Calculated properties

crystal & symmetry & case & method & remark & result \\
\hline
gaseous tris(trimethylsilyl)antimony (Sb(SiMe3)3) & - & C atom (bonded to 3 H and Si; one of 9 alike), isolated molecule & r²SCAN on r²SCAN+rVV10 geometries & - & Bader effective charge of carbon in the ground state -0.65 e; q$_{Bader}$(C) with the core hole (hole charge included) -1.36 e; initial-state C 1s CLS range over like atoms (max − min) 0.09 eV \\
a single Cu adatom on one layer of pseudomorphic Re on Ru(0001) & - & - & r²SCAN+rVV10 & this method missed its lab check on metal adatoms; the added element's arrangement is assumed & energy change on adsorbing an isolated atom on the surface (negative if bound) -3.882 eV \\
amorphous indium gallium zinc oxide with an atomic ratio of In:Ga:Zn = 1:1:2 & - & Zn atom (bonded to 5 O at 2.00 to 2.27 Å), defect-free, quenched sample 4 & LAK on r²SCAN geometries & such values missed their lab check; a learned potential made the glass & C_Q (e²qQ/h) of ⁶⁷Zn -13.2 MHz \\
TiSi2 & Fddd & C54 structure, axes b < a < c, in shear on (011) along [0-11], other stresses relaxed & DFT (PBEsol) & the same calculation in r2SCAN missed its lab check & ideal shear strength τ$_{max}$ (first peak of true stress vs. strain) 20.5 GPa \\